{"formula": "a-HfO₂ with an OH site density of 6.7 sites/nm²", "case": "H2O adsorbed on a full inhibitor layer of 1-hexyne (bound by BuCCH + OH* → C6H9* + H2O; 5.0 per nm²), supercell area of 1.19 nm²", "xc": "HSE06-D3(BJ)//r2SCAN+rVV10", "remark": "r2SCAN+rVV10 missed its lab check on layers' densities and losses; one patch of a glass that a learned potential made; the reference surface relaxed to a lower form", "energy change on adsorption of the intact molecule (negative if bound) [eV]": -0.82}